Simulation summary

a-InGaZnO4 obtained at a quenching rate of 270 K ps⁻¹, O atom (neighbours Ga at 1.98 Å (which has 6 O), Ga at 1.99 Å (4 O), In at 2.26 Å (5 O), In at 2.47 Å (5 O); 2.49 Å from the defect) at an O vacancy holding one H (charge -1; as H on metal; the missing O was bonded to 1 In, 1 Ga and 2 Zn; nearest metals Ga at 1.9 Å, In at 2.2 Å, Zn at 2.2 Å, Zn at 2.7 Å and Zn at 3.6 Å)
functional: LAK on r2SCAN geometries
remark: such values missed their lab check; a learned potential made the glass; it may ionize in a larger cell; metals trap two of the electrons, and in HSE06 such forms are almost never as stable as charge +1
quadrupole coupling C_Q of ¹⁷O: 3.17 MHz
field-gradient asymmetry η: 0.71